formula & system & theory & remark & desorption energy of the gaseous product [eV] \\
\hline
α-cristobalite SiO$_{2}$(101) slab with 4.9 single Si–OH groups per square nanometer of surface & reaction O-Zr(NEtMe)3* + N2H4 → O-Zr(NEtMe)2(NHNH2)* + HNEtMe (co-reactant's ligand exchange; following O-H* + Zr(NEtMe)4 → O-Zr(NEtMe)3* + HNEtMe; the grafted Zr is bonded to one O and one OH of the surface), periodic cell with a 1.63 nm² cross section & HSE06-D3(BJ)//r²SCAN+rVV10 & not checked against measurements; includes a rearrangement after desorption; other bonds change too & -0.12 \\
Cl-covered Ge(001)-2×1 & reaction P(SiH3)3(g) + Cl* → P(SiH3)2* + SiH3Cl(g) (exchange with a surface group; the two bonds swap partners) at a surface Ge atom, 2.56 nm² cell & RPBE//r²SCAN+rVV10 & not checked against measurements; includes a rearrangement after desorption & -1.32 \\
bare GaP(110) & etch step *Ga + *PH2 + HCl(g) → *Ga-Cl + PH3(g) (HCl turning PH2 into PH3; once the site has reacted with 2 HCl), 1.25 nm² cell & rev-vdW-DF2//r²SCAN+rVV10 & not checked against measurements; a better way to the gas may need less & 0.83 \\
(0001) surface of β-Si$_{3}$N$_{4}$ terminated by OH (6.0 nm⁻²) and NH (6.0 nm⁻²) & etch step (*N)2(*NH)Si(OH) + HF(g) + H2O(g) → (*N)(*NH)SiF(OH) + *NH + H2O(g) (HF breaking the Si-N back bond (to *N), with H2O as the proton's relay), periodic slab with a lateral area of 1.50 nm² & rev-vdW-DF2//r²SCAN+rVV10 & not checked against measurements; a better way to the gas may need less; the surface is metastable, as it has a lower form & 0.49 \\
AlN(10$\bar{1}$0) with all outermost Al and N atoms singly capped by F and H respectively & etch step *AlF + *N + HF(g) + H2O(g) → *AlF-F + *N-H + H2O(g), where F is shared with Al (HF splitting its H-F bond over AlF and N, with H2O as the proton's relay), periodic slab with a lateral area of 0.93 nm² & rev-vdW-DF2//r²SCAN+rVV10 & not checked against measurements; a better way to the gas may need less & 0.60 \\
F-covered Ir(111) (8.8 F atoms per nm² on the terrace) & etch step *IrF5 + *F → IrF6(g) (the Ir is an adatom, and takes F from the terrace), lateral cell area of 1.02 nm² & RPBE//r²SCAN+rVV10 & not checked against measurements; the open-shell product is less sure; the path was followed in a higher electronic state & 0.43 \\
bare α-Al2O3(1-102) & etch step *OH + *OH → *O + H2O(g) (H2O forming from OH and a neighbouring OH; once the site has reacted with 2 HBr), 1.22 nm² cell & RPBE//r²SCAN+rVV10 & not checked against measurements; includes a rearrangement after desorption & 1.03 \\
GaN(10$\bar{1}$0) surface with one NH$_{2}$ on every surface Ga atom and one H on every surface N atom & etch step *Ga + *NH + HF(g) + H2O(g) → *Ga-F + *NH-H + H2O(g) (HF splitting its H-F bond over Ga and NH, with H2O as the proton's relay), periodic slab with a lateral area of 0.99 nm² & rev-vdW-DF2//r²SCAN+rVV10 & not checked against measurements; a better way to the gas may need less & 0.84 \\
amorphous Ta$_{2}$O$_{5}$ slab terminated with OH at an areal density of 4.7 nm⁻² & etch step *Ta + *OH + HF(g) → *Ta-F + H2O(g) (HF turning OH into H2O), initial-state d(Ta–O) = 1.90, 1.90, 1.90, 2.04, 2.09, 2.10 Å, 1.27 nm² surface cell & HSE06-D3(BJ)//r²SCAN+rVV10 & not checked against measurements; a better way to the gas may need less; one patch of a glass that a learned potential made; the surface is metastable, as it has a lower form & 1.18 \\
chlorinated monoclinic HfO2(-111), with 9.2 Cl per nm² & ligand transfer Cl* + H(Me2amd) → Me2amd* + HCl (Me2amd = N,N'-dimethylacetamidinate), which hands Me2amd to a top Hf atom (originally bonded to 4 O and 3 Cl), 1.31 nm² cell & r²SCAN+rVV10 & not checked against measurements; a far lower form of the product probably exists; a surface atom is also pulled from its site; includes a rearrangement after desorption; includes the strain of a crowded layer; the product has a lower form & -0.08 \\
RuAl(110) surface carrying 9.0 F atoms per nm² on its terrace & etch step *RuF4 + *F → RuF5(g) (the Ru is an adatom, and takes F from the terrace), lateral cell area of 1.00 nm² & RPBE//r²SCAN+rVV10 & not checked against measurements; includes a rearrangement of the surface; its electronic state is in doubt; other bonds change too; r2SCAN+rVV10's magnetism here may be an artefact; the open-shell product is less sure & 3.54 \\
adsorbate-free GaAs(110) & etch step *Ga + *AsH2 + HCl(g) → *Ga-Cl + AsH3(g) (HCl turning AsH2 into AsH3; once the site has reacted with 2 HCl), periodic slab with a lateral area of 1.35 nm² & HSE06-D3(BJ)//r²SCAN+rVV10 & not checked against measurements; a better way to the gas may need less & 1.11 \\
4H-SiC(0001) with one OH on each top Si atom & reaction O-H* + Ti(NMe2)4 → O-Ti(NMe2)3* + HNMe2 (first ligand exchange), 0.98 nm² slab cell & RPBE//r²SCAN+rVV10 & not checked against measurements; includes a rearrangement after desorption; on the hexagonally stacked one of this polytype's two terraces & -1.39 \\
otherwise clean GaSb(110) & reaction C(CH3)3* → H* + CH2C(CH3)2(g) (β-hydride elimination; the group's β H atom goes to a surface Sb atom that is bonded to its site) at two bonded surface atoms (Ga-C(CH3)3 and bare Sb), 1.58 nm² cell & HSE06-D3(BJ)//r²SCAN+rVV10 & not checked against measurements & 0.17 \\